Calculated properties

According to PBEsol, Hf4Al3 [P6/mmm] (r2SCAN structure) has a mean Fermi velocity vF of 5.15 ×10⁵ m/s.
According to r2SCAN-D4//ωB97X-D3(BJ), gaseous Ga(Me-amd) (name: (N,N'-dimethylacetamidinato)gallium) (remark: not checked against measurements; the ion is at best metastable) has an anion VDE (rearranged anion structure) of 0.41 eV.